[MS-PBEl] Hf₄AlC₂Se [P6̄m2, No. 187], neutral V_Al, pure-element reservoirs, 32-atom supercell (remark: doubtful: it includes the strain energy of another functional's geometry): energy of formation = 3.0 eV
[r2SCAN] SrCa₅Ag₆ [P2/m, No. 10], neutral V_Ag (next to 6 Ag, 6 Ca and 2 Sr), pure-element reservoirs, 24-atom supercell: energy of formation = 0.6 eV
[mBEEF] Ga₇AlAs₇Sb [R3m, No. 160], neutral Sb_As (site 3 of 7), pure-element reservoirs, 48-atom supercell (remark: doubtful: it includes the strain energy of another functional's geometry): energy of formation = 0.9 eV
[r2SCAN] Mg₂SnSiN₄ [P2₁, No. 4], neutral V_N (site 1 of 4), pure-element reservoirs, 32-atom supercell: energy of formation = 2.4 eV
[rVV10] W₂SSe₃ [Imm2, No. 44], neutral V_Se (site 3 of 3), pure-element reservoirs, 24-atom supercell: energy of formation = 2.7 eV
[WC] Ba₆PdAg₅ [C2/m, No. 12], neutral Pd_Ag (next to 8 Ba), pure-element reservoirs, 36-atom supercell (remark: doubtful: it includes the strain energy of another functional's geometry): energy of formation = -0.7 eV
[SevenNet-0 (machine-learned potential)] Sr2PdAg [P21/m], neutral Pd vacancy, 32-atom cell, from the pure elements: energy of formation = 1.1 eV
[HSE06] K3Ir2O6 [R-3], neutral Ir vacancy (site 2 of 3), 44-atom cell, from the pure elements (remark: doubtful: it includes the strain energy of another functional's geometry): energy of formation = 1.5 eV
[r2SCAN+rVV10] Ta₂W₂Se₇Te [Pm, No. 6], neutral Seᵢ, pure-element reservoirs, 24-atom supercell: energy of formation = 2.3 eV
[PBEsol] MgZnSe₂ [Cm, No. 8], neutral Mg_Zn (site 2 of 3), pure-element reservoirs, 24-atom supercell (remark: doubtful: it relaxed to a cell whose proportions differ from the given one's by over 8%): energy of formation = -1.1 eV
[r2SCAN+rVV10+SOC] NbMo₅PtAg [Pmm2, No. 25], neutral Mo_Nb, pure-element reservoirs, 32-atom supercell (remark: doubtful: it includes the strain energy of another functional's geometry): energy of formation = 0.4 eV
[SevenNet-l3i5 (machine-learned potential)] ThIrSi₃ [I4mm, No. 107], neutral Si_Ir, pure-element reservoirs, 25-atom supercell: energy of formation = 3.2 eV
[PBEsol] H-type La₂Si₂O₇, neutral V_La (site 2 of 4), pure-element reservoirs, 44-atom supercell: energy of formation = 14.2 eV
[LDA] Al₅P₂Sb₃ [R3m, No. 160], neutral V_Sb (site 1 of 3), pure-element reservoirs, 70-atom supercell (remark: doubtful: it includes the strain energy of another functional's geometry): energy of formation = 2.9 eV
[optB86b-vdW] Cu₂BiInSe₄ [I4̄2m, No. 121], neutral Se_Bi, pure-element reservoirs, 32-atom supercell (remark: doubtful: it includes the strain energy of another functional's geometry): energy of formation = 1.4 eV
[SOGGA11] AgCu₁₉ [P1̄, No. 2], neutral V_Cu (site 3 of 10), 40-atom host supercell, Ag-rich regime (remark: doubtful: it includes the strain energy of another functional's geometry): energy of formation = 0.5 eV
[r2SCAN+SOC] YScAgCu [P4mm, No. 99], neutral Y_Sc, pure-element reservoirs, 32-atom supercell (remark: doubtful: it includes the strain energy of another functional's geometry): energy of formation = 0.1 eV
[HSE06] Na4AgI5 [R-3m], neutral I vacancy (site 1 of 3), 30-atom cell, from the pure elements (remark: doubtful: it includes the strain energy of another functional's geometry): energy of formation = 3.7 eV
[r2SCAN+SOC] SnGeTe2 [Cm], neutral Te vacancy (site 6 of 8), 48-atom cell, from the pure elements (remark: doubtful: it includes the strain energy of another functional's geometry): energy of formation = 2.3 eV
[PET-OMAD-S (machine-learned potential)] SrBiAs [Cmcm, No. 63], neutral As_Bi, pure-element reservoirs, 30-atom supercell: energy of formation = -0.1 eV
[HSE06] Ag7Cu2 [C2/m], neutral Ag interstitial, 36-atom cell, Cu-rich (remark: doubtful: it includes the strain energy of another functional's geometry): energy of formation = 2.2 eV
[r2SCAN] Pb₂Cd₂SSe₃ [P1, No. 1], neutral V_Cd (next to 2 S and 2 Se), pure-element reservoirs, 32-atom supercell: energy of formation = 3.3 eV
[rVV10] HfSnS3Te [Cm], neutral S vacancy (site 6 of 6), 24-atom cell, from the pure elements: energy of formation = 4.4 eV
[PET-OMAD-S (machine-learned potential)] RuCuAl₆ [P2/m, No. 10], neutral V_Cu, pure-element reservoirs, 32-atom supercell: energy of formation = 0.8 eV
[r2SCAN] TaWSe4 [Pmma], neutral W-on-Se antisite (next to 2 Ta and 1 W), 24-atom cell, from the pure elements (remark: doubtful: it includes the strain energy of another functional's geometry): energy of formation = 4.6 eV
[WC] LaScNi₁₀ [Pmmm, No. 47], neutral Cᵢ, pure-element reservoirs, 24-atom supercell (remark: doubtful: it includes the strain energy of another functional's geometry): energy of formation = 1.0 eV
[r2SCAN] Ta4Al5 [I4/mmm], neutral Ta vacancy, 27-atom cell, Ta-rich: energy of formation = 2.3 eV
[N12] Hf₅Ga₂Sb [Fmmm, No. 69], neutral Sb_Ga, pure-element reservoirs, 32-atom supercell (remark: doubtful: it includes the strain energy of another functional's geometry): energy of formation = -0.6 eV
[optPBE-vdW] ScAg₂Zn [P4mm, No. 99], neutral Sc_Zn, pure-element reservoirs, 32-atom supercell (remark: doubtful: it includes the strain energy of another functional's geometry): energy of formation = 0.4 eV
[PBEsol] In4Al3PAs6 [R3m], neutral Al-on-As antisite (site 3 of 6), 42-atom cell, from the pure elements (remark: doubtful: it relaxed to a cell whose proportions differ from the given one's by over 8%): energy of formation = 2.6 eV
[SevenNet-l3i5 (machine-learned potential)] HfZr₃NbN₅ [I4mm, No. 107], neutral Cᵢ, pure-element reservoirs, 50-atom supercell: energy of formation = 5.8 eV
[LDA] Cd4SSe3 [Pm], neutral Se-on-Cd antisite (site 5 of 8), 32-atom cell, from the pure elements (remark: doubtful: it includes the strain energy of another functional's geometry): energy of formation = 2.8 eV